Simulation summary

RuAl (CsCl structure) Σ3 (112)[1-10] STGB containing Mn substituted for Ru, solute coverage 1.15 atoms/nm² / r²SCAN / minimum Mn-Ru distance: 2.53 angstrom / minimum Mn-Al distance: 2.60 angstrom / Mn solute Bader net charge: 0.28 e / GB expansion along the plane normal, referenced to the clean GB: 0.00 angstrom / magnetic moment of the Mn solute: 3.45 μB